compound  symmetry  case  method  surface energy σ [J/m^2]
YNiSb  #216  (100) face, spin-restricted  r²SCAN+rVV10  1.50